When GaAlN2 (gallium aluminum nitride) (No. 166) (+2.4% axial strain along [11-20] at fixed cross-section) is calculated with PBEsol, the calculated E_gap is 1.90 eV.
When Pt5Sn2 intermetallic (No. 123) is calculated with OFR2, the calculated E_gap is 0.00 eV.
When Cu3Si (Pm-3m) is calculated with OFR2, the calculated E_gap is 0.00 eV.
We ran PBEsol on Ca8CoPt (Fm-3m) and found that its calculated E_gap is 0.00 eV.
We ran HSEsol+SOC on Hf2TaW2N5 (P3m1) and found that its calculated E_gap is 0.00 eV.
When KZrO3 (potassium zirconium oxide) (No. 12) is calculated with HSEsol+SOC, the calculated E_gap is 4.88 eV.
When BaCa2I6 (P-31m) is calculated with HISS, the calculated E_gap is 5.30 eV.
We ran HSE06 on AlBAs2 (No. 115) (under uniaxial strain of +1.6% in the [001] direction) and found that its calculated E_gap is 1.27 eV.